Simulation summary

When NiFeB2 in Pmn2_1 (-0.75% uniaxial deformation along [100]) is calculated with LDA (remark: doubtful), the density of states within about 0.2 eV of the Fermi level is 0.457 states/eV per atom.